Na-substituted wurtzite ZnO, 4.17% on cation sites, with 2.08% of O sites vacant to compensate, stress-free, Zn46Na2O47 SQS supercell, one configuration; DFT (r2SCAN) (remark: the same calculation in r2SCAN+rVV10 missed its lab check); optical dielectric constant normal to the c-axis: 4.30; ion-clamped dielectric constant parallel to c: 4.33
surface reaction CH3N(CH3)CH2CHN(CH)CH3_ads → CH3N(CH3)CH2CHN(C)CH3_ads + H_ads on CoAl(110), Al/Co termination; harmonic transition-state theory on rev-vdW-DF2 (remark: this method missed its lab check on barriers); log₁₀ of the forward rate constant kf (s⁻¹) at 200 °C: 10.2; log₁₀ of the forward rate constant kf (s⁻¹) at 300 °C: 10.8; log₁₀ of the forward rate constant kf (s⁻¹) at 400 °C: 11.2; log10 kb (s⁻¹ per site, unit coverages) at 300 °C: 4.7
HfO2 (Pca2₁), (011) epitaxial film, -1% biaxial strain, polarization reversal of 32 formula units along the lowest path found without constraints; DFT (PBEsol) (remark: not checked against measurements); polarization reversal barrier: 33.6 meV per formula unit
wurtzite aluminum nitride, Si_N, charge-state-specific ground-state geometry; hybrid DFT (HSE06) (remark: not checked against measurements); ΔEf (q = +1, EF = E_VBM) at a hydrostatic volume change ΔV/V0 = -1.5%: 327 meV; ΔEf (q = +1, EF = E_VBM) at a hydrostatic volume change ΔV/V0 = +1.5%: -321 meV; change in defect formation energy at -2% biaxial strain in the (001) plane for charge state +1, with the Fermi level at the VBM: 346 meV; change in defect formation energy at +2% biaxial strain in the (001) plane for charge state +1, with the Fermi level at the VBM: -571 meV; formation enthalpy change of the defect in charge state +1 with uniaxial loading along [100] to -1% strain, preferred orientation, Fermi energy at the valence-band edge: 44 meV; formation enthalpy change of the defect in charge state +1 with uniaxial loading along [100] to +1% strain, preferred orientation, Fermi energy at the valence-band edge: -137 meV